N5NbTa4 [P-6m2, no. 187] by r²SCAN -> density of states within about 0.2 eV of the Fermi level 0.030 states/eV per atom
OZr2 [P-31m, no. 162] by GGA-PBEsol -> density of states within about 0.2 eV of the Fermi level 0.474 states/eV per atom
Au4BaPt [Cmmm, no. 65] by HSE -> density of states within about 0.2 eV of the Fermi level 0.258 states/eV per atom
Al4AuCu3 [P4/mmm, no. 123], on the lattice of Rh3AuAl4 by r²SCAN+SOC -> density of states within about 0.2 eV of the Fermi level 0.249 states/eV per atom
AgCaIn2 [R3m, no. 160] by r²SCAN -> density of states within about 0.2 eV of the Fermi level 0.349 states/eV per atom, mean Fermi velocity 8.097 10⁵ m/s, Drude plasma energy (mean over directions) 5.282 eV, Drude plasma energy (in the basal plane) 5.535 eV, Drude plasma energy (along c) 4.738 eV, resistivity times mean free path, ρλ (mean over directions) 16.26 10⁻¹⁶ Ω m²
Pt2ScSi2 [C2/m, no. 12] by AM05 -> density of states within about 0.2 eV of the Fermi level 0.328 states/eV per atom
CuGaMgPt [F-43m, no. 216] by GGA-PBEsol -> density of states within about 0.2 eV of the Fermi level 0.299 states/eV per atom, mean Fermi velocity 10.65 10⁵ m/s, shear modulus (Hill average) 28.54 GPa, Young's modulus (Hill average) 79.98 GPa, elastic constant C11 142.1 GPa, elastic constant C12 131.1 GPa
LaScZn2 [P4/mmm, no. 123] by GGA-PBEsol -> density of states within about 0.2 eV of the Fermi level 1.007 states/eV per atom, mean Fermi velocity 2.803 10⁵ m/s, shear modulus (Hill average) 28.47 GPa, Young's modulus (Hill average) 74.49 GPa, elastic constant C11 77.54 GPa, elastic constant C12 55.85 GPa